Calculated properties

Q: What does r2SCAN+rVV10 give for AuRhTe4 (C2/m, no. 12)?
A: The per-atom electron population of the occupied Au(5d) states is 9.6, the normalized first moment of the occupied Au 5d projected density of states about EF is -4.85 eV, the per-atom electron population of the occupied Rh(4d) states is 8.3, the normalized first moment of the occupied Rh 4d projected density of states about EF is -2.82 eV, the per-atom electron population of the occupied Te(5s) states is 1.9 and the normalized first moment of the occupied Te 5s projected density of states about EF is -11.68 eV.